Computed values

[the study of adsorption in HSE06+D4 (starting from r2SCAN's structures)] Li2ZnPtTi2O8(010) [P212121]: energy of adsorption of H2O from the D4-corrected HSE06 hybrid functional = -1.29 eV, energy of adsorption of NH3 from the D4-corrected HSE06 hybrid functional = -1.99 eV, HSE06-D4 relative adsorption energy ΔΔE_ads(H2O − NH3) = 0.69 eV
[r2SCAN meta-GGA] KGa2TiSbO8 [P42/m], face: (1 2 2): A({122})/A_total from the Wulff construction = 26 %
[r2SCAN+rVV10] Pb2Sc5Zr2N6 [P63/mmc]: cell volume per atom = 14.2 Å^3/atom
[r2SCAN meta-GGA] trigonal HfMo2O8 [P-31c]: calculated density = 4.68 g/cm^3, signed distance to the hull of all other phases (positive above) = -6 meV/atom, cohesive energy (E_coh) = 6.21 eV/atom
[r2SCAN meta-GGA] MnRu15ZnGe15 [R3], (11-20) surface: γ_surf = 1.76 J m-2
[r2SCAN meta-GGA] CrTaN2 [P63/mmc]: net spin moment = 0.00 Bohr magnetons per atom
[HSE06 hybrid DFT] CsRbC2O4 [Pmc21]: calculated energy band gap = 4.73 eV
[r2SCAN meta-GGA] Cd2Zn3O5(120) [Pna21]: γ_surf = 1.05 J m-2